DFT results

## GaMn₃ in P4mm
r2SCAN results
spectral extent of optical hyperbolicity: 0.00 eV
interband ε_2 averaged over 800–2500 nm: 45

## Np₂LiNa₃N₆ in C2/m
r2SCAN shifted to the HSE06 gap results
long-wavelength refractive index: 2.64
high-frequency dielectric constant ε_∞: 7.00
589 nm refractive index: 3.10
optical birefringence (λ → ∞): 0.748
589 nm birefringence: 1.171
direct optical absorption onset E_onset at 1 μm⁻¹: 2.22 eV